Computed values

## short-circuited Ru(0001)/Pca2_1-Hf0.5Zr0.5O2(111)/Ru(0001) heterostructure, 6 cation planes thick, ordered alloy, hcp Ru strained to fit the film, abrupt single-domain model, polarization counted from cubic fluorite, with 1/2 H added for each outermost cation at its top interface, at the bottom electrode
r²SCAN+rVV10 results
remark: this method missed its lab check; includes any change in the interface's bonding
electron barrier change ΔΦn upon polarization switching (away from the electrode minus toward it): -0.19 eV
change in electron Schottky barrier height on polarization reversal, scaled to a thick film (P away from minus toward the electrode): -0.18 eV
effective screening length of the electrodes: -0.025 Å

## (001)-oriented SrRuO3/P4mm-BaTiO3/SrRuO3 heterostructure with RuO2-terminated electrodes under short-circuit boundary conditions, 17 cation planes thick, ending in BaO, cubic perovskite SrRuO3 strained to fit the film, abrupt single-domain model, with Pb in place of all the outermost cations at its top interface, at the bottom electrode
spin-polarized r²SCAN+rVV10 on geometries relaxed without spin results
remark: the same calculation in r2SCAN+rVV10 missed its lab check; sensitive to spin; a band edge is near the Fermi level in r2SCAN+rVV10, so carriers may spill into the film; includes any change in the interface's bonding
electron barrier change ΔΦn upon polarization switching (away from the electrode minus toward it): 0.77 eV

## short-circuited ZrB2/wz-Al0.67Sc0.33N/ZrB2 heterostructure (B-terminated electrodes, all layers (0001)-oriented), 8 cation planes thick, ordered alloy with zigzag chains of the rarer cation, AlB2-type ZrB2 strained to fit the film, abrupt single-domain model
RPBE on r²SCAN+rVV10 geometries results
remark: the same calculation in r2SCAN+rVV10 missed its lab check; includes any change in the interface's bonding
electron barrier change ΔΦn upon polarization switching (away from the electrode minus toward it): -1.04 eV

## Pca2_1 ZrO2(001) ferroelectric capacitor with IrAl(110) top and bottom electrodes in short circuit, 8 cation planes thick, CsCl-type IrAl strained to fit the film, abrupt single-domain model, polarization counted from cubic fluorite
RPBE on r²SCAN+rVV10 geometries results
remark: the same calculation in r2SCAN+rVV10 missed its lab check; sensitive to the k-mesh; includes any change in the interface's bonding
electron barrier change ΔΦn upon polarization switching (away from the electrode minus toward it): -0.12 eV

## short-circuited metal-insulator-metal stack (metal: Al(111), insulator: wurtzite Al0.67Sc0.33N(0001)), 8 cation planes thick, ordered alloy with zigzag chains of the rarer cation, fcc Al strained to fit the film, abrupt single-domain model, with 1/3 N added for each outermost cation at its top interface, at the top electrode
TASK on r²SCAN+rVV10 geometries results
remark: the same calculation in r2SCAN+rVV10 missed its lab check; an electrode reconstructed; includes any change in the interface's bonding
electron barrier change ΔΦn upon polarization switching (away from the electrode minus toward it): 0.03 eV

## orthorhombic (Pca2_1) HfO2(001) ferroelectric capacitor with Ti-terminated TiN(111) electrodes at zero bias, 6 cation planes thick, rock-salt TiN strained to fit the film, abrupt single-domain model, polarization counted from cubic fluorite
RPBE on r²SCAN+rVV10 geometries results
remark: the same calculation in r2SCAN+rVV10 missed its lab check; the film is so thin that its interfaces distort its middle; includes any change in the interface's bonding
electron barrier change ΔΦn upon polarization switching (away from the electrode minus toward it): -0.09 eV

## a shorted capacitor of polar (Pca21) Hf0.5Zr0.5O2 (001) between W(001) electrodes, 8 cation planes thick, ordered alloy, bcc W strained to fit the film, abrupt single-domain model, polarization counted from cubic fluorite
PBEsol on r²SCAN+rVV10 geometries results
remark: the same calculation in r2SCAN+rVV10 missed its lab check; the electrode is strained by up to 5.2%; includes any change in the interface's bonding
electron barrier change ΔΦn upon polarization switching (away from the electrode minus toward it): -0.19 eV

## wurtzite GaN(0001) sandwiched between short-circuited Re(0001) electrodes, 8 cation planes thick, hcp Re strained to fit the film, abrupt single-domain model
PBEsol on r²SCAN+rVV10 geometries results
remark: the same calculation in r2SCAN+rVV10 missed its lab check; a band edge may be pinned at the Fermi level; includes any change in the interface's bonding
electron barrier change ΔΦn upon polarization switching (away from the electrode minus toward it): -0.87 eV

## orthorhombic (Pca2_1) ZrO2(001) ferroelectric capacitor with W-terminated WN(0001) electrodes at zero bias, 8 cation planes thick, NiAs-type WN strained to fit the film, abrupt single-domain model, polarization counted from cubic fluorite
r²SCAN+rVV10 results
remark: this method missed its lab check; the electrode is strained by up to 6.8%; includes any change in the interface's bonding
electron barrier change ΔΦn upon polarization switching (away from the electrode minus toward it): 0.02 eV
change in electron Schottky barrier height on polarization reversal, scaled to a thick film (P away from minus toward the electrode): 0.02 eV
effective screening length of the electrodes: 0.001 Å

## orthorhombic (Pca2_1) Hf0.5Zr0.5O2(001) ferroelectric capacitor with Zr-terminated ZrB2(0001) electrodes at zero bias, 8 cation planes thick, ordered alloy, AlB2-type ZrB2 strained to fit the film, abrupt single-domain model, polarization counted from cubic fluorite
spin-polarized r²SCAN+rVV10 on geometries relaxed without spin results
remark: the same calculation in r2SCAN+rVV10 missed its lab check; includes any change in the interface's bonding
electron barrier change ΔΦn upon polarization switching (away from the electrode minus toward it): 0.41 eV

## wurtzite GaN(0001) film sandwiched between C-terminated TiC(111) electrodes under short-circuit conditions, 8 cation planes thick, rock-salt TiC strained to fit the film, single domain
RPBE on r²SCAN+rVV10 geometries results
remark: the same calculation in r2SCAN+rVV10 missed its lab check; an interface reacted; a band edge is near the Fermi level in r2SCAN+rVV10, so carriers may spill into the film; includes any change in the interface's bonding
electron barrier change ΔΦn upon polarization switching (away from the electrode minus toward it): -1.52 eV

## PbZr0.5Ti0.5O3(001) thin-film capacitor (polar tetragonal P4mm phase) with O-terminated RuO2(101) electrodes at zero bias (short circuit), 11 cation planes thick, ending in PbO, ordered alloy, rutile RuO2 strained to fit the film, single domain
r²SCAN+rVV10 results
remark: this method missed its lab check; the electrode is strained by up to 5.5%; an interface reacted; includes any change in the interface's bonding
electron barrier change ΔΦn upon polarization switching (away from the electrode minus toward it): 0.86 eV
change in electron Schottky barrier height on polarization reversal, scaled to a thick film (P away from minus toward the electrode): 1.01 eV
effective screening length of the electrodes: 0.053 Å

## short-circuited WN/wz-AlN/WN heterostructure (N-terminated electrodes, all layers (0001)-oriented), 8 cation planes thick, NiAs-type WN strained to fit the film, abrupt single-domain model
spin-polarized r²SCAN+rVV10 on geometries relaxed without spin results
remark: the same calculation in r2SCAN+rVV10 missed its lab check; an electrode reconstructed; sensitive to spin; includes any change in the interface's bonding
electron barrier change ΔΦn upon polarization switching (away from the electrode minus toward it): -0.25 eV

## wurtzite GaN(0001) film sandwiched between Zr-terminated ZrN(111) electrodes under short-circuit conditions, 8 cation planes thick, rock-salt ZrN strained to fit the film, abrupt single-domain model
LDA on r²SCAN+rVV10 geometries results
remark: the same calculation in r2SCAN+rVV10 missed its lab check; carriers spilled into the film in r2SCAN+rVV10, so barriers and fields reflect a pinned band edge, not the interface; includes any change in the interface's bonding
electron barrier change ΔΦn upon polarization switching (away from the electrode minus toward it): -1.49 eV

## short-circuited Ta(110)/Pca2_1-HfO2(001)/Ta(110) heterostructure, 8 cation planes thick, bcc Ta strained to fit the film, abrupt single-domain model, polarization counted from cubic fluorite
LDA on r²SCAN+rVV10 geometries results
remark: the same calculation in r2SCAN+rVV10 missed its lab check; includes any change in the interface's bonding
electron barrier change ΔΦn upon polarization switching (away from the electrode minus toward it): -0.45 eV

## short-circuited Pt(001)/PbTiO3(001)/Pt(001) capacitor with a tetragonal P4mm film, 17 cation planes thick, ending in PbO, fcc Pt strained to fit the film, abrupt single-domain model, with La in place of all the outermost cations at its top interface, at the bottom electrode
LDA on r²SCAN+rVV10 geometries results
remark: the same calculation in r2SCAN+rVV10 missed its lab check; carriers spilled into the film in r2SCAN+rVV10, so barriers and fields reflect a pinned band edge, not the interface; a band edge is near the Fermi level in r2SCAN+rVV10, so carriers may spill into the film; includes any change in the interface's bonding
electron barrier change ΔΦn upon polarization switching (away from the electrode minus toward it): 0.19 eV

## short-circuited Mo(110)/Pca2_1-Hf0.5Zr0.5O2(001)/Mo(110) heterostructure, 8 cation planes thick, ordered alloy, at -2% biaxial strain, bcc Mo strained to fit the film, abrupt single-domain model, polarization counted from cubic fluorite
PBEsol on r²SCAN+rVV10 geometries results
remark: the same calculation in r2SCAN+rVV10 missed its lab check; includes any change in the interface's bonding
electron barrier change ΔΦn upon polarization switching (away from the electrode minus toward it): -0.07 eV

## a shorted capacitor of polar (Pca21) Hf0.5Zr0.5O2 (001) between Ta-ended TaN(111) electrodes, 6 cation planes thick, ordered alloy, rock-salt TaN strained to fit the film, abrupt single-domain model, polarization counted from cubic fluorite
PBEsol with a finer k-mesh on r²SCAN+rVV10 geometries results
remark: the same calculation in r2SCAN+rVV10 missed its lab check; the film is so thin that its interfaces distort its middle; an electrode reconstructed; includes any change in the interface's bonding
electron barrier change ΔΦn upon polarization switching (away from the electrode minus toward it): -0.54 eV

## a shorted capacitor of wurtzite Al0.67Sc0.33N (0001) between Mo(110) electrodes, 8 cation planes thick, ordered alloy with zigzag chains of the rarer cation, bcc Mo strained to fit the film, abrupt single-domain model, with 1 N added for each outermost cation at its top interface, at the top electrode
TASK on r²SCAN+rVV10 geometries results
remark: the same calculation in r2SCAN+rVV10 missed its lab check; an electrode reconstructed; includes any change in the interface's bonding
electron barrier change ΔΦn upon polarization switching (away from the electrode minus toward it): 0.10 eV

## tetragonal P4mm BaTiO3(001) slab between two Ir-terminated IrAl(001) contacts held at the same potential, 17 cation planes thick, ending in TiO2, CsCl-type IrAl strained to fit the film, abrupt single-domain model
PBEsol with a finer k-mesh on r²SCAN+rVV10 geometries results
remark: the same calculation in r2SCAN+rVV10 missed its lab check; the electrode is strained by up to 6.2%; carriers spilled into the film in r2SCAN+rVV10, so barriers and fields reflect a pinned band edge, not the interface; includes any change in the interface's bonding
electron barrier change ΔΦn upon polarization switching (away from the electrode minus toward it): 0.45 eV

## thin-film AlN(0001) capacitor (wurtzite phase, SrO-terminated SrMoO3(001) electrodes, short-circuited), 8 cation planes thick, cubic perovskite SrMoO3 strained to fit the film, single domain
spin-polarized r²SCAN+rVV10 on geometries relaxed without spin results
remark: the same calculation in r2SCAN+rVV10 missed its lab check; an electrode reconstructed; an interface reacted; sensitive to spin; includes any change in the interface's bonding
electron barrier change ΔΦn upon polarization switching (away from the electrode minus toward it): 4.06 eV

## orthorhombic (Pca2_1) ZrO2(001) ferroelectric capacitor with N-terminated VN(111) electrodes at zero bias, 8 cation planes thick, rock-salt VN strained to fit the film, abrupt single-domain model, polarization counted from cubic fluorite
PBEsol with a finer k-mesh on r²SCAN+rVV10 geometries results
remark: the same calculation in r2SCAN+rVV10 missed its lab check; the electrode is strained by up to 5.0%; an electrode reconstructed; includes any change in the interface's bonding
electron barrier change ΔΦn upon polarization switching (away from the electrode minus toward it): -0.46 eV

## a shorted capacitor of tetragonal (P4mm) BaTiO3 (001) between Al(001) electrodes, 17 cation planes thick, ending in TiO2, fcc Al strained to fit the film, abrupt single-domain model
PBEsol on r²SCAN+rVV10 geometries results
remark: the same calculation in r2SCAN+rVV10 missed its lab check; carriers spilled into the film in r2SCAN+rVV10, so barriers and fields reflect a pinned band edge, not the interface; includes any change in the interface's bonding
electron barrier change ΔΦn upon polarization switching (away from the electrode minus toward it): -0.02 eV

## short-circuited metal-insulator-metal stack (metal: Ir(111), insulator: wurtzite GaN(0001)), 8 cation planes thick, fcc Ir strained to fit the film, abrupt single-domain model
RPBE on r²SCAN+rVV10 geometries results
remark: the same calculation in r2SCAN+rVV10 missed its lab check; includes any change in the interface's bonding
electron barrier change ΔΦn upon polarization switching (away from the electrode minus toward it): -0.54 eV

## short-circuited metal-insulator-metal stack (metal: Pt(111), insulator: wurtzite Al0.67Sc0.33N(0001)), 8 cation planes thick, ordered alloy with zigzag chains of the rarer cation, fcc Pt strained to fit the film, abrupt single-domain model, with Si in place of all the outermost cations at its top interface, at the bottom electrode
r²SCAN+rVV10 results
remark: this method missed its lab check; an electrode reconstructed; includes any change in the interface's bonding
electron barrier change ΔΦn upon polarization switching (away from the electrode minus toward it): -0.41 eV
change in electron Schottky barrier height on polarization reversal, scaled to a thick film (P away from minus toward the electrode): -0.39 eV
effective screening length of the electrodes: -0.016 Å

## tetragonal P4mm PbTiO3(001) slab between two Ir-terminated IrAl(001) contacts held at the same potential, 17 cation planes thick, ending in TiO2, CsCl-type IrAl strained to fit the film, abrupt single-domain model
LDA on r²SCAN+rVV10 geometries results
remark: the same calculation in r2SCAN+rVV10 missed its lab check; the electrode is strained by up to 8.3%; carriers spilled into the film in r2SCAN+rVV10, so barriers and fields reflect a pinned band edge, not the interface; includes any change in the interface's bonding
electron barrier change ΔΦn upon polarization switching (away from the electrode minus toward it): 0.74 eV

## (001)-oriented SrIrO3/P4mm-PbZr0.5Ti0.5O3/SrIrO3 heterostructure with IrO2-terminated electrodes under short-circuit boundary conditions, 17 cation planes thick, ending in PbO, ordered alloy, cubic perovskite SrIrO3 strained to fit the film, abrupt single-domain model
r²SCAN+rVV10 results
remark: this method missed its lab check; sensitive to spin; includes any change in the interface's bonding
electron barrier change ΔΦn upon polarization switching (away from the electrode minus toward it): 1.21 eV
change in electron Schottky barrier height on polarization reversal, scaled to a thick film (P away from minus toward the electrode): 1.37 eV
effective screening length of the electrodes: 0.072 Å

## short-circuited Pt(001)/KNbO3(001)/Pt(001) capacitor with a tetragonal P4mm film, 17 cation planes thick, ending in NbO2, fcc Pt strained to fit the film, abrupt single-domain model
PBEsol with a finer k-mesh on r²SCAN+rVV10 geometries results
remark: the same calculation in r2SCAN+rVV10 missed its lab check; sensitive to the k-mesh; carriers spilled into the film in r2SCAN+rVV10, so barriers and fields reflect a pinned band edge, not the interface; includes any change in the interface's bonding
electron barrier change ΔΦn upon polarization switching (away from the electrode minus toward it): 0.42 eV

## wurtzite AlN(0001) film sandwiched between Ti-terminated TiN(111) electrodes under short-circuit conditions, 8 cation planes thick, rock-salt TiN strained to fit the film, abrupt single-domain model
RPBE on r²SCAN+rVV10 geometries results
remark: the same calculation in r2SCAN+rVV10 missed its lab check; sensitive to spin; includes any change in the interface's bonding
electron barrier change ΔΦn upon polarization switching (away from the electrode minus toward it): -0.32 eV

## a shorted capacitor of wurtzite Al0.75Sc0.25N (0001) between Ti-ended TiB2(0001) electrodes, 8 cation planes thick, ordered alloy with zigzag chains of the rarer cation, AlB2-type TiB2 strained to fit the film, abrupt single-domain model
LDA on r²SCAN+rVV10 geometries results
remark: the same calculation in r2SCAN+rVV10 missed its lab check; the electrode is strained by up to 6.8%; includes any change in the interface's bonding
electron barrier change ΔΦn upon polarization switching (away from the electrode minus toward it): -0.36 eV

## short-circuited Pd(001)/PbTiO3(001)/Pd(001) capacitor with a tetragonal P4mm film, 17 cation planes thick, ending in PbO, fcc Pd strained to fit the film, abrupt single-domain model
PBEsol on r²SCAN+rVV10 geometries results
remark: the same calculation in r2SCAN+rVV10 missed its lab check; includes any change in the interface's bonding
electron barrier change ΔΦn upon polarization switching (away from the electrode minus toward it): 0.69 eV

## a shorted capacitor of wurtzite AlN (0001) between Ir(001) electrodes, 8 cation planes thick, fcc Ir strained to fit the film, abrupt single-domain model
PBEsol with a finer k-mesh on r²SCAN+rVV10 geometries results
remark: the same calculation in r2SCAN+rVV10 missed its lab check; includes any change in the interface's bonding
electron barrier change ΔΦn upon polarization switching (away from the electrode minus toward it): -0.50 eV